DFT results

Crystal; Symmetry; System; Functional; Magnetic moment [μB/atom]
scheelite-type neodymium orthoarsenate(0 0 1) surface; -; 5.7 Å thick layer; N12-SX; 0.5
CoAg; P-3m1, no. 164; -; r2SCAN+rVV10; 0.9